{"compound": "PtZnCa2N", "space_group": "P4/mmm", "method": "mBEEF", "average DOS within approximately ±0.2 eV of the Fermi level [states/eV per atom]": 0.431}
{"compound": "Sc3AsS2", "space_group": "Immm", "method": "HSEsol", "average DOS within approximately ±0.2 eV of the Fermi level [states/eV per atom]": 0.349, "Hill shear modulus [GPa]": 69.39, "E_Hill [GPa]": 171.6, "isotropic Poisson ratio (VRH)": 0.236, "aggregate compressional wave velocity V_P [km s⁻¹]": 6.899, "polycrystalline transverse sound velocity [km s⁻¹]": 4.054}
{"compound": "Cu2LiSi", "space_group": "Fm-3m", "method": "DFT (r2SCAN)", "average DOS within approximately ±0.2 eV of the Fermi level [states/eV per atom]": 0.215, "average v_F [10⁵ m/s]": 11.00, "orientationally averaged unscreened plasma frequency [eV]": 7.759, "(ρλ)_avg over directions [10⁻¹⁶ Ω m²]": 9.149}
{"compound": "AlPdSrSi2", "space_group": "I-4m2", "method": "r2SCAN+rVV10", "average DOS within approximately ±0.2 eV of the Fermi level [states/eV per atom]": 0.229}
{"compound": "LaMg6In2", "space_group": "P4/mmm", "system": "on the lattice of SrMg6In2", "method": "DFT (r2SCAN)", "average DOS within approximately ±0.2 eV of the Fermi level [states/eV per atom]": 0.387}
{"compound": "TiMo", "space_group": "Cmm2", "method": "mBEEF", "average DOS within approximately ±0.2 eV of the Fermi level [states/eV per atom]": 1.279}
{"compound": "Cu2Al", "space_group": "I4/mmm", "method": "vdW-DF3-opt2", "average DOS within approximately ±0.2 eV of the Fermi level [states/eV per atom]": 0.252, "average v_F [10⁵ m/s]": 10.01}
{"compound": "MoTa2", "space_group": "P4/nmm", "method": "DFT (PBEsol)", "average DOS within approximately ±0.2 eV of the Fermi level [states/eV per atom]": 0.867, "Hill shear modulus [GPa]": 83.85, "E_Hill [GPa]": 224.2, "C11 [GPa]": 354.5, "C12 [GPa]": 179.2, "C13 [GPa]": 167.6}
{"compound": "CoMoZrHf", "space_group": "P4mm", "method": "DFT (PBEsol)", "average DOS within approximately ±0.2 eV of the Fermi level [states/eV per atom]": 0.944, "average v_F [10⁵ m/s]": 3.023, "near-E_F spin polarization [%]": -8.61, "Hill shear modulus [GPa]": 52.77, "E_Hill [GPa]": 143.1, "C11 [GPa]": 237.0}
{"compound": "Cu2Pt", "space_group": "Fm-3m", "system": "fixed PtAl2 cell", "method": "HSE12s", "average DOS within approximately ±0.2 eV of the Fermi level [states/eV per atom]": 0.286, "average v_F [10⁵ m/s]": 4.444}
{"compound": "La2InGa3Al4", "space_group": "Amm2", "method": "DFT (r2SCAN)", "average DOS within approximately ±0.2 eV of the Fermi level [states/eV per atom]": 0.497}
{"compound": "GaNiMo2", "space_group": "F-43m", "method": "DFT (LDA)", "average DOS within approximately ±0.2 eV of the Fermi level [states/eV per atom]": 0.971, "average v_F [10⁵ m/s]": 2.700, "C11 [GPa]": 230.6, "C12 [GPa]": 237.8, "C44 [GPa]": 51.34}
{"compound": "C3Si7", "space_group": "R3m", "method": "DFT (LDA)", "average DOS within approximately ±0.2 eV of the Fermi level [states/eV per atom]": 0.239}
{"compound": "discandium carbide", "space_group": "R-3m", "method": "MS2", "average DOS within approximately ±0.2 eV of the Fermi level [states/eV per atom]": 0.439, "average v_F [10⁵ m/s]": 1.561}
{"compound": "AlAgNaF6", "space_group": "C2", "method": "r2SCAN+SOC", "average DOS within approximately ±0.2 eV of the Fermi level [states/eV per atom]": 0.629}
{"compound": "La2In", "space_group": "I4/mmm", "method": "hybrid DFT (HSE06)", "average DOS within approximately ±0.2 eV of the Fermi level [states/eV per atom]": 0.856, "average v_F [10⁵ m/s]": 4.266}